First-principles data

| formula | symmetry | case | method | remark | theoretical band gap [eV] |
|---|---|---|---|---|---|
| (110) BiAuSr₂ surface | Fm3̄m | 13.9 Å film | hybrid DFT (HSE06) | - | 0.29 |
| Ni₂Fe₃Mn₂ | C2/m | - | hybrid DFT (HSE06) | not the ground state | 0.00 |
| Cu3Au-type Mn₃Sb | - | - | DFT (PBEsol) | - | 0.00 |
| ordered Sc₀.₄In₀.₆N | R3m | - | optPBE-vdW | - | 0.90 |
| (001) NiFe₅Hf₆ surface | Immm | 13.2 Å film | HISS | - | 0.00 |
| TaVC₂ | - | (100)-cut slab, about 13 Å thick | DFT (PBEsol) | - | 0.00 |
| Rh2In5 | C2/m | (001) surface, 14.3 Å film | hybrid DFT (HSE06) | - | 0.00 |
| (100) Cs₅HBr₄ surface | I4/mmm | 10.1 Å film | DFT (r2SCAN) | - | 2.99 |